DFT results

## 4H-SiC, substitutional gallium impurity at the carbon site, polytype 4H, C h-site, defect charge +1, spin 2S = 2, no carrier-phonon scattering, N_def = 1×10²⁰ cm⁻³, orientational average
PBEsol (partly with r²SCAN force constants) + T-matrix and Boltzmann transport results
remark: the same calculation in r2SCAN missed its lab check on dopants that give free carriers; the defect's scattering is probably a little low; leaves out scattering by the defect's spin or reorientation; from a small supercell, whose images affect the defect strongly; sensitive to a small gap between the defect's levels
lattice thermal conductivity reduction at room temperature: 71 %
excess thermal resistivity at room temperature: 5.7 m K/kW